transition-state theory on PBEsol with r²SCAN+rVV10's prefactor gives a single Cu adatom on Sn-substituted Al(111) (Sn in 1/4 of the top layer) (remark: not checked against measurements; the adatom is metastable, as it's lower once it enters or rearranges the surface; the added element's arrangement is assumed; the prefactor is assumed, and may be tenfold off) an exchange frequency per pathway with a surface atom at 25 °C of 520000 s⁻¹, an exchange frequency per pathway with a surface atom at 100 °C of 1.2e+07 s⁻¹, an exchange frequency per pathway with a surface atom at 250 °C of 4.7e+08 s⁻¹ and an exchange frequency per pathway with a surface atom at 400 °C of 3.5e+09 s⁻¹.